Computed values

## F3 N3 Os2 (No. 5)
rev-vdW-DF2 results
volume: 12 Å³ per atom

## aluminum niobate (No. 115)
PET-OMAD-S (machine-learned potential) results
volume: 10 Å³ per atom

## Co1 Te2 Zn1 (No. 160), uniaxial [1-100] strain of -3%
PBEsol results
volume: 25 Å³ per atom

## F6 Pt1 Zn1 (No. 148)
PBE results
density: 5.831 g/cm³
mean distance to the nearest neighbour: 1.978 Å
lattice constant a: 5.163 Å
lattice constant c: 13.86 Å
mean distance from the Zn site to its 6 nearest neighbours: 2.055 Å
lab value: density 6.31 g/cm³ (LiSbF6 type, powder), a = 4.98, c = 13.83 Å (LiSbF6 type, powder)

## Al1 Co2 Ni1 (No. 47)
PET-OMat-S (machine-learned potential) results
lowest optical phonon at the zone centre (negative if imaginary): 200.9 cm⁻¹

## Al3 As4 In1 (No. 8), uniaxial [001] strain of -2%
PBEsol results
lattice constant a: 13.61 Å
lattice constant b: 4.118 Å
lattice constant c: 6.934 Å
density: 4.305 g/cm³
mean distance to the nearest neighbour: 2.465 Å
shortest distance from In to its first shell of neighbours: 2.584 Å

## 2H-SnS2 (P-3m1), -3.6% biaxial strain in the (0001) plane
PBE+D3(BJ) results
strain normal to the (0001) plane: 2.886 %

## C1 Hf4 N3 (No. 221), P = 7.5 GPa
r2SCAN results
volume: 12 Å³ per atom

## Lu2PN (P4/mmm)
PET-OMat-S (machine-learned potential) results
volume: 18 Å³ per atom

## Mg1 O4 Zn3 (No. 121), +1.5% biaxial strain parallel to (001)
rigid-ion Morse (force field) results
energy relative to the unstrained cell: 1.103 meV/atom
mean in-plane stress, positive in tension: 0.954 GPa

## C2 Ge1 Sc4 (No. 160), in the In$_4$C$_2$Ge lattice
r2SCAN+rVV10 results
density of states within about 0.2 eV of the Fermi level: 0.730 states/eV per atom

## Al1 As1 In1 P1 (No. 160)
PBEsol+D3(BJ) results
volume: 23 Å³ per atom

## Ge4 Se1 Sn1 Te4 (No. 8), -1% biaxial strain parallel to (010)
GLLB-SC results
calculated smallest direct gap: 0.749 eV

## As1 Au2 O8 P1 (No. 5)
SCAN results
electron effective mass: 2.98 electron masses

## Cl3 I2 Na5 (No. 12), +0.5% biaxial strain parallel to (001)
PET-OMAD-S (machine-learned potential) results
energy relative to the unstrained cell: 0.156 meV/atom
mean in-plane stress, positive in tension: 0.191 GPa

## Ag2 Cu2 O1 S1 (No. 35)
PBE results
remark: without LO-TO splitting
highest zone-center phonon: 578 cm⁻¹